First-principles data

With r2SCAN meta-GGA, we obtain for VNiAs (space group P-62m) a closest Ni–As contact distance of 2.32 Å and a closest V–As contact distance of 2.52 Å. With r2SCAN meta-GGA, we obtain for TbMoB4 (space group Pbam) a shear modulus μ of 201 GPa, a Young's modulus of 464 GPa, a Poisson ratio (ν) of 0.15, a D_calc of 7.76 g/cc, a bulk modulus of 222 GPa and a universal elastic anisotropy index of 0.06. With r²SCAN+rVV10 shifted to the HSE06 gap, we obtain for Zn2PaI8 (space group C2/m, No. 12) a threshold energy for direct absorption of 1 per micrometer of 3.99 eV, a theoretical onset–gap separation (E_onset − E_gap) of 0.82 eV, a threshold energy for direct absorption of 10 per micrometer of 5.15 eV, a direct-transition absorption coefficient α(589 nm) of 0.00 per μm and an ideal solar cell efficiency η (thickness L = 0.5 μm, direct absorption) of 0.0 %. Calculations on NbCoIrGa (space group I-4m2, No. 119) with r2SCAN meta-GGA yield a net magnetic moment μ of 0.00 μB/atom. Calculations on LaPt2Al3 (space group C2/m, No. 12) with r2SCAN meta-GGA yield an avg. Bader charge (La) of 1.59 e, an avg. Bader charge (Pt) of -3.28 e and an avg. Bader charge (Al) of 1.66 e. With r²SCAN+U shifted to the HSE06 gap, we obtain for orthorhombic perovskite NdTiO3 a refractive index in the long-wavelength limit of 2.25, an electronic part of the relative permittivity (εel) of 5.07, a refractive index n (λ = 589 nm) of 2.48, a long-wavelength refractive-index anisotropy of 0.063, a birefringence at a wavelength of 589 nm of 0.181 and a threshold energy for direct absorption of 1 per micrometer of 2.29 eV. Calculations on Sr2NiSbO6 (space group I4/m, No. 87) with r²SCAN+U yield a saturation magnetic polarisation Js of 0.096 T. Calculations on SrPdAg3 (space group P21/m) with r2SCAN meta-GGA yield a Sr 4d contribution to N(EF) in states per eV per Sr atom of 0.38, a Pd 4d contribution to N(EF) in states per eV per Pd atom of 0.15 and an Ag 4d contribution to N(EF) in states per eV per Ag atom of 0.035.